First-principles data

Q: What does vdW-DF-cx give for Sr3InO (Pm-3m)?
A: The average DOS within approximately ±0.4 eV of the Fermi level is 0.671 states/eV per atom, the modulus of rigidity (Hill average) is 24.98 GPa, the polycrystalline Young's modulus (Hill) is 62.69 GPa, the C11 is 62.69 GPa, the C12 is 32.55 GPa and the C44 is 35.06 GPa.

Q: What does EV93 give for BiAu4Pd3 (I4/mmm, no. 139)?
A: The average DOS within approximately ±0.4 eV of the Fermi level is 0.442 states/eV per atom.

Task: estimate the r2SCAN+SOC result for neutral Vac_Rh (next to 3 Ga and 5 Sc) in GaRh3Sc2 (P-3m1, no. 164) (36 atoms/cell).
Answer: average DOS within approximately ±0.4 eV of the Fermi level 0.332 states/eV per atom

Q: What does r2SCAN+rVV10 give for Ga4CuNi3Ca2 (P-4m2, no. 115)?
A: The average DOS within approximately ±0.4 eV of the Fermi level is 0.535 states/eV per atom.

Task: estimate the DFT-PBEsol result for Ni substituting for Al (14-fold site) in Ru2PtAl3 (Cmmm) (1 in 12).
Answer: average DOS within approximately ±0.4 eV of the Fermi level 0.441 states/eV per atom

Q: What does DFT (LDA) give for Bi3TeS3 (Cm, no. 8)?
A: The average DOS within approximately ±0.4 eV of the Fermi level is 0.313 states/eV per atom.

Q: What does DFT (r2SCAN) give for neutral C_i in Al3Au4 (I4/mmm, no. 139) (35 atoms/cell)?
A: The average DOS within approximately ±0.4 eV of the Fermi level is 0.221 states/eV per atom.

Q: What does N12 give for Zr_Au in B11 AuTi (P4/nmm, no. 129) (dopant: Zr, 25%)?
A: The average DOS within approximately ±0.4 eV of the Fermi level is 1.200 states/eV per atom.

Task: estimate the DFT (r2SCAN) result for neutral Vac_Ca in Pd9ZrCa2 (P4/mmm, no. 123) (24 atoms/cell).
Answer: average DOS within approximately ±0.4 eV of the Fermi level 0.712 states/eV per atom

Task: estimate the rVV10 result for neutral W_Ti in MoWTi2S8 (Imm2, no. 44) (24 atoms/cell) (remark: doubtful: the average over energy may be far from the value at the Fermi level itself, and can even change the other way).
Answer: average DOS within approximately ±0.4 eV of the Fermi level 0.347 states/eV per atom

Q: What does hybrid DFT (HSE06) give for a neutral Mg vacancy (8-fold site) in Mg4Y5Ag (P4/mmm) (40-atom cell)?
A: The average DOS within approximately ±0.4 eV of the Fermi level is 0.805 states/eV per atom.

Q: What does HSE03 give for Zn4Ag4Li (I4/mmm, no. 139)?
A: The average DOS within approximately ±0.4 eV of the Fermi level is 0.241 states/eV per atom.